Simulation summary

- MgHg3S4 (space group R3m): DFT (r2SCAN) V/N 25.2 Å3/atom
- tetragonal Ti2TaNbNi2Si10 (space group I4/mmm, tetragonal): DFT-PBEsol C33 254.1 GPa, C44 63.18 GPa, νH 0.362, longitudinal wave velocity of the polycrystalline aggregate 5.903 km s⁻¹, vt (polycrystal) 2.745 km s⁻¹, Debye temperature from elastic wave velocities 384.0 K
- Pt4Ag3Sn (space group I4/mmm), +1.2% biaxial strain in the (110) plane: DFT (r2SCAN) (110) out-of-plane strain -1.223 %
- rhombohedral CrWN2 (space group R3m, rhombohedral), spiral order, spins rotating in 120° steps: DFT-PBEsol net spin moment 0.00 μ_B/atom